We ran Boltzmann equation in r²SCAN+U on sigma-Ni₂O₇P₂ (temperature: 500) (remark: without scattering by spins) and found that its κl,avg (500 K, phonon BTE, r2SCAN+U) is 2.27 W/mK, its minimum over directions of the lattice thermal conductivity κl at 500 K from Boltzmann transport using r2SCAN with a Hubbard U correction is 2.11 W/mK and its r2SCAN+U Boltzmann-transport phonon thermal conductivity anisotropy factor (highest/lowest direction) at T = 500 K is 1.17.